Computed values

* tetragonal TmNaRb2F6 (I4/m, tetragonal): r²SCAN depth of the self-trapped hole's level 4.90 eV, hole self-trapping energy 1.86 eV, hole hopping barrier 0.24 eV
* CuAl3PN5 (C2221): DD-RSH-CAM with spin-orbit coupling calculated band gap 3.87 eV
* tetragonal Ta8Ir8Sr15NaO48 (I-4, tetragonal), neutral missing O atom: r²SCAN change of the net moment by a vacancy 0.88 μB
* monoclinic Zr8CTe6 (C2/m, monoclinic), no spin: r²SCAN density 6.44 g/cm³, cohesive energy 5.38 eV/atom, states at Fermi level 0.564 per eV per atom
* Pd4B (Pm-3m): r²SCAN density 10.32 g/cm³, cohesive energy 4.55 eV/atom, states at Fermi level 0.808 per eV per atom
* tetragonal Ag2BaGeS4 (I-42m, tetragonal): derived from a search for surface states (r2SCAN) (remark: may differ on a face or cut of like energy) share of the crystal's semilocal gap that the face keeps 100 %
* orthorhombic HgRh2Ca2 (Immm, orthorhombic): r²SCAN volume 21.4 Å³ per atom
* hexagonal Hf2BP (P63/mmc, hexagonal): r²SCAN volume 16.1 Å³ per atom
* cubic V3Ta5Cs8N16 (P-43m, cubic), (110)-oriented surface: r²SCAN surface energy 1.74 J/m²
* BiV3O9 (C2221): r2SCAN+rVV10 bulk modulus 39 GPa
* orthorhombic NiZn2O4 (Cmmm, orthorhombic): r²SCAN volume 10.0 Å³ per atom
* tetragonal MnGeO4 (P4/m, tetragonal): r²SCAN density 4.70 g/cm³, energy above competing phases 43 meV/atom, cohesive energy 4.95 eV/atom
* monoclinic ZnNi15La47C (Cm, monoclinic): r²SCAN volume 30.1 Å³ per atom
* hexagonal Ga2Pt3K (P6/mmm, hexagonal), (20-21)-oriented surface: r²SCAN work function 3.75 eV
* rhombohedral MgPbSe2 (R-3m, rhombohedral): r2SCAN+rVV10 bulk modulus 60 GPa
* Ta5NbIr4Pt2Al4Sb2 (C222), temperature: 300: Boltzmann equation in PET-MAD, on a structure that the potential relaxed and DFT didn't mean lattice thermal conductivity at 300 K by the Boltzmann equation in a learned potential 16.38 W/(m K), lattice thermal conductivity in its best direction at 300 K by the Boltzmann equation in a learned potential 18.64 W/(m K), lattice thermal conductivity in its worst direction at 300 K by the Boltzmann equation in a learned potential 12.42 W/(m K), ratio of the best direction's lattice thermal conductivity to the worst's at 300 K by the Boltzmann equation in a learned potential 1.50, mean lattice thermal conductivity with one isotope of each element at 300 K by the Boltzmann equation in a learned potential 16.45 W/(m K), mean width of the phonons, as a share of their frequency, at 300 K by the Boltzmann equation in a learned potential 0.33 %